Calculated properties

formula & symmetry & theory & result \\
\hline
Cu3Al2InO6 & C2/m & PBEsol & average distance d_avg from In to the 6 nearest atoms 2.156 Å; average distance d_avg from Al to the 6 nearest atoms 1.930 Å \\
ordered In0.5Ga1.5O3 & Pc & PBE & average distance d_avg from In to the 6 nearest atoms 2.214 Å; average distance d_avg from Ga to the 6 nearest atoms 2.048 Å \\
Sc3Al2InN6 & C2/m & LDA & average distance d_avg from In to the 6 nearest atoms 2.236 Å; average distance d_avg from Al to the 6 nearest atoms 2.108 Å \\
Ag3InBi2O6 & C2/m & PBEsol & average distance d_avg from In to the 6 nearest atoms 2.189 Å; average distance d_avg from Bi to the 6 nearest atoms 2.377 Å \\
LuInTa2O8 & P2 & r2SCAN & average distance d_avg from In to the 6 nearest atoms 2.181 Å; average distance d_avg from Lu to the 6 nearest atoms 2.220 Å \\
Sc4In2O9 & Cm & PBEsol & average distance d_avg from In to the 6 nearest atoms 2.206 Å; average distance d_avg from Sc to the 6 nearest atoms 2.147 Å \\
ordered YSc0.5In0.5N2 & C2/m & PBEsol & average distance d_avg from In to the 6 nearest atoms 2.390 Å \\